crystal, symmetry, system, functional, first-shell In bond distance (max.) [Å], ε_⊥ (normal to the (001) plane) [%]
AlGaIn2O6, #8, (001) plane strained biaxially by +4.5%, PBEsol, 2.271, -3.411